Computed values

Formula  System  Theory  Remark  Magnetic moment of Be at the saddle point of the jump with the lowest migration barrier [Bohr magnetons]  Shortest interatomic distance to Be at the saddle point of the minimum-barrier jump [Å]
Be interstitial in a-Ti₃₈B₂₅N₃₇  relaxation started from the biggest holes in the network, averaged over sites  r2SCAN meta-GGA  a learned potential made the glass  0  1.67